Simulation summary

Within ωB97X-D3(BJ), the gas-phase oxidative addition TaHCp2 + Cl2 → TaHCp2Cl2 is found to have a d(Cl–Cl) of the cleaved bond in the product of 3.09 Å, a Mayer bond order between the formerly bonded Cl atoms in the product of 0.00, a length of the shorter newly formed Ta–Cl bond in the product of 2.46 Å, a MBO(Ta-Cl), shorter new bond, product of 0.95, a Ta-Cl distance of the longer new bond in the product of 2.49 Å and a tantalum–chlorine Mayer bond order, longer new bond in the product of 0.87.